rVV10 run on LaAuSTe (R3̄m) finished: elastic constant C33 = 43.24 GPa, elastic constant C44 = 6.14 GPa, Poisson's ratio (Hill average) = 0.398
LDA run on TiSnPt₂S₇Te (Cm) (remark: doubtful: it includes the strain energy of another functional's geometry) finished: energy of mixing from Sn2Pt2S7Te and Ti2Pt2S7Te in the Cm structure = 14.44 meV/atom
r2SCAN run on NaHS (I4/m), -2.4% biaxial strain in the (001) plane finished: calculated smallest direct gap = 3.572 eV
PBEsol run on Na₂MgZrTe₄ (P2/m) finished: bulk modulus = 33 GPa
r2SCAN run on Cu₂HgGeTe₂SSe (Cm), -2.4% uniaxial strain along [001] finished: density of states within about 0.2 eV of the Fermi level = 0.056 states/eV per atom, energy relative to the unstrained cell = 2.927 meV/atom, uniaxial stress, positive in tension = -1.532 GPa
SevenNet-0 (machine-learned potential) run on RhAl3 (Cmcm) (remark: without LO-TO splitting) finished: top optical phonon = 347 cm⁻¹
HSE06 run on BeCdGe₂As₄ (I4̄), +2% uniaxial strain along [001] (remark: without LO-TO splitting) finished: top optical phonon = 478 cm⁻¹
optB88-vdW run on Hf₃Te (Pm3̄m) finished: density of states within about 0.2 eV of the Fermi level = 0.935 states/eV per atom, mean Fermi velocity = 3.526 10⁵ m/s